{"compound": "Cu2FeSnSe4", "space_group": "Fmm2", "system": "-2.4% equibiaxial strain in (100)", "method": "PW91", "magnetization M [μB per atom]": 0.0}
{"compound": "CrP", "space_group": "P63/mmc", "method": "DFT (r2SCAN)", "magnetization M [μB per atom]": 1.4}
{"compound": "Mn2P2O7", "space_group": "C2/m", "system": "initialized in the C2/m phase", "method": "DFT (r2SCAN)", "magnetization M [μB per atom]": 0.9}
{"compound": "CoCu", "space_group": "Cmmm", "method": "DFT (PBEsol)", "magnetization M [μB per atom]": 0.8}
{"compound": "double perovskite La2CrFeO6", "space_group": "R-3", "system": "-3% uniaxial strain along [0001]", "method": "AM05", "remark": "not the ground state", "magnetization M [μB per atom]": 0.7}
{"compound": "Sr3HfMoO7", "space_group": "I4mm", "method": "WC", "magnetization M [μB per atom]": 0.0}
{"compound": "Mo3Fe3AlGe", "space_group": "Pm", "method": "DFT (PBE)", "magnetization M [μB per atom]": 0.8}
{"compound": "TiVS4", "system": "nanosheet", "method": "DFT-LDA", "remark": "doubtful", "magnetization M [μB per atom]": 0.0}